Computed values

Task: estimate the GFN1-xTB (tight binding) result for PbSi7 (space group Cmm2).
Answer: N(E) within ~0.2 eV of E$_F$ 0.242 states/eV per atom

Task: estimate the LAK result for L21 FeCo$_2$Ge (+2.4% uniaxial strain along [110]).
Answer: theoretical band-gap energy 0.00 eV

Q: What does HSE06 give for hexagonal LiSrP (space group P-6m2, No. 187) (remark: without LO-TO splitting)?
A: The highest-frequency Γ mode without LO–TO splitting is 428 1/cm.

Task: estimate the r2SCAN result for rhombohedral In$_2$Ga$_2$AlSb$_5$ (space group R3m, No. 160).
Answer: volume per atom 31.5 Å³ per atom

Q: What does PBEsol give for MgAg5 (space group P-62m)?
A: The enthalpy of formation is -0.11 eV/atom.

Task: estimate the r2SCAN result for cubic PdCu$_4$Sb (space group F-43m, No. 216) (+1.12% shear strain between [001] and [110]).
Answer: lowest zone-centre optic mode frequency (negative when imaginary) 40.91 1/cm

Q: What does PET-MAD-S 1.6 (machine-learned potential) give for tetragonal ScInN$_2$ (space group I4$_1$/amd, No. 141)?
A: The lowest zone-centre optic mode frequency (negative when imaginary) is 150.1 1/cm, the average lattice thermal conductivity at 300 K is 14.03 W/(m·K), the κ$_L$ perpendicular to c at 300 K is 14.25 W/(m·K), the c-axis phonon thermal conductivity κ$_{ph}$ at T = 300 K is 13.61 W/(m·K) and the directionally averaged lattice thermal conductivity at 300 K without isotope scattering is 14.04 W/(m·K).

Q: What does PET-MAD-S 1.6 (machine-learned potential) give for trigonal Na$_2$LiRhH$_6$ (space group P-3m1, No. 164) (-0.8% biaxial strain in the (0001) plane)?
A: The lowest zone-centre optic mode frequency (negative when imaginary) is 133.9 1/cm.

Task: estimate the r2SCAN result for cubic Y$_3$Si (space group Pm-3m, No. 221).
Answer: N(E) within ~0.2 eV of E$_F$ 1.246 states/eV per atom, average electron speed at the Fermi level 3.401 10⁵ m/s, unscreened plasma energy averaged over polarisation directions 4.465 eV and mean ρ$_0$ × λ over crystal directions 10.23 10⁻¹⁶ Ω m²

Task: estimate the PBEsol result for monoclinic In$_5$GaAs$_2$P$_2$Sb$_2$ (space group C2, No. 5).
Answer: bulk modulus B$_0$ 55 GPa

Task: estimate the r²SCAN+SOC result for tetragonal Mg$_4$LaAl$_3$ (space group P4/mmm, No. 123).
Answer: theoretical band-gap energy 0.00 eV

Q: What does RPA@r²SCAN give for cubic LiAuTe (space group F-43m, No. 216) (remark: doubtful: it includes the strain energy of another functional's geometry)?
A: The enthalpy of formation is -0.58 eV/atom.

Q: What does r2SCAN give for monoclinic ZnHgSe$_2$ (space group Cm, No. 8) (+2% uniaxial strain along [001])?
A: The length of lattice vector a is 15.47 Å, the lattice parameter b is 4.122 Å, the lattice parameter c is 7.415 Å, the volumetric mass density is 6.738 g/cm³, the mean distance to the closest neighbouring atom is 2.518 Å and the minimum first-shell distance around Se is 2.454 Å.

Q: What does rMS-RPBEl give for Y3In3ZrTe8 (space group R-3m)?
A: The volume per atom is 35.4 Å³ per atom.

Task: estimate the r²SCAN+D3(BJ) result for monoclinic InAl$_2$Te$_3$ (space group C2/m, No. 12).
Answer: mean interatomic distance between indium and its 4 nearest neighbouring atoms 2.807 Å

Q: What does r2SCAN give for rhombohedral Mg$_2$InN (space group R-3m, No. 166)?
A: The N(E) within ~0.2 eV of E$_F$ is 0.223 states/eV per atom and the average electron speed at the Fermi level is 6.787 10⁵ m/s.